| Compound | Symmetry | Case | Theory | Remark | Result |
|---|---|---|---|---|---|
| Ru₃Co₄Rh | No. 25 | - | MACE-MPA-0 (machine-learned potential) | - | G_VRH 119.0 GPa; VRH Young's modulus 305.6 GPa; max. Γ phonon freq. (computed cell) 227.6 cm-1; energy relative to the composition-weighted average of Ru₃Rh₅ and Ru₃Co₅ in their Pmm2 forms 3.676 meV/atom; ν (Hill average) 0.285; polycrystalline longitudinal sound velocity 6.093 km s⁻¹ |
| Ti2Cu3Al | P63/mmc | neutral Al vacancy, 36-atom cell | DFT (PBEsol) | - | DOS within ~0.4 eV of EF 0.979 states/eV per atom; spin polarization near the Fermi level 22.05 %; largest on-site spin moment 0.992 Bohr magnetons |
| Mg₂Ru₂P(100) slab | No. 127 | 9.0 Å thin film | DFT-LDA | - | DOS within ~0.2 eV of EF 0.511 states/eV per atom |
| Ca₃CoRhO₆ | No. 167 | neutral Ca on the Co site, periodic cell with 44 atoms | DFT-LDA | - | DOS within ~0.4 eV of EF 0.482 states/eV per atom; spin polarization near the Fermi level -31.22 %; net spin magnetisation per cell 8.985 Bohr magnetons; largest on-site spin moment 2.670 Bohr magnetons |
| RhNi₄(110) slab | No. 139 | 7.2 Å thin film | hybrid DFT (HSE06) | doubtful: the run may have ended in a false, metastable or unconverged electronic or spin state | workfunction 4.5 eV |
| Heusler TiCo₂Ga | - | substitutional Nb impurity at the Ti site, on 1 of 8 sublattice sites | vdW-DF2 | doubtful: it includes the strain energy of another functional's geometry | substitution energy E_sub 0.8 eV |
| LaAuCuGa2 | P4/nmm | (110) surface, 6.5 Å film | SOGGA | doubtful: it includes the strain energy of another functional's geometry | surface energy γ 1.3 J/m^2 |
| Mg₂Zn₄Se₄STe | No. 8 | - | r²SCANh | - | calculated band gap Eg 2.1 eV |
| CaAgRhH6 | F-43m | - | r²SCAN0 | - | calculated widest gap in the density of states around EF 4.349 eV; calculated energy of the lowest unoccupied state relative to the highest occupied state 4.349 eV |
| SrNi₂P₂(100) slab | No. 139 | 7.8 Å thin film | PBEsol+DMFT | - | largest screened d-shell local moment in the paramagnetic phase 0.092 Bohr magnetons; maximum short-time (τ = 0) d-shell moment 0.997 Bohr magnetons; quasiparticle mass enhancement 1.231 |
| Pt₄Pd₅Zn(110) slab | No. 47 | 6.7 Å thin film | hybrid DFT (HSE06) | doubtful: it includes the strain energy of another functional's geometry | surface energy γ 1.5 J/m^2 |
| Ti4Al3 | P63/m | (0001) surface, 11.2 Å film | EAM (force field) | - | surface energy γ 1.1 J/m^2 |
| RbWCl₆ | No. 166 | substitutional vanadium impurity at the W site, on 1 of 4 sublattice sites | DFT (r2SCAN) | - | lattice constant a 9.521 Å; lattice parameter c 8.634 Å; mean distance between the dopant and its 6 nearest neighbours 2.321 Å; atomic volume change ΔΩ/Ω0 -0.256 % |
| Hf2VS4Se2 | C2/m | - | DFT-LDA | - | DOS within ~0.2 eV of EF 0.514 states/eV per atom; spin polarization near the Fermi level 88.60 %; largest on-site spin moment 1.035 Bohr magnetons |
| Re₂SSe₃ | No. 2 | - | PET-MAD-S 1.6+D3(BJ) (machine-learned potential) | - | min. optical phonon freq. at Γ (imag. as negative) 109.3 cm-1 |
| Rb5Cl4I | I4/mmm | (110) surface, 10.1 Å film | SG4 | - | conduction band minimum below the vacuum level 1.2 eV |
| ScInN₂(112̄0) slab | No. 156 | 8.9 Å thin film | DFT (r2SCAN) | - | surface energy γ 1.6 J/m^2 |
| Ca₂LaAu₂(100) slab | No. 127 | 11.8 Å thin film | HISS | - | workfunction 3.0 eV |
| CaY₃(101̄1) slab | No. 194 | 8.5 Å thin film | DFT (r2SCAN) | - | calculated band gap Eg 0.0 eV |
| Mg₃Y₂Co₂ | No. 10 | - | DFT (r2SCAN) | - | volume per atom 22 A^3/atom |
| Ti₂CuAl₃ | No. 194 | - | DFT (r2SCAN) | - | E_f -0.5 eV per atom |
| Pt2NiAl3 | P4/mmm | - | r²SCAN+rVV10 | - | DOS within ~0.4 eV of EF 0.346 states/eV per atom |
| Ti₇NbN₈ | No. 166 | substitutional Bi impurity at the Ti site (site 1 of 4), 3.57% Bi doping | DFT (PBEsol) | - | DOS within ~0.4 eV of EF 0.414 states/eV per atom |
| YIrZn(100) slab | No. 63 | 8.3 Å thin film | DFT (r2SCAN) | - | DOS within ~0.2 eV of EF 0.390 states/eV per atom |